First-principles data

formula & symmetry & case & method & remark & result \\
\hline
Ta2CrRh9 & P-3m1 & - & PET-OMat-S (machine-learned potential) & without LO-TO splitting & highest zone-center phonon frequency 246 cm⁻¹ \\
tetragonal MgCdSi2As4 & I-4 & -1.2% uniaxial strain along [110] & DFT-PBEsol & doubtful & static dielectric constant 14 \\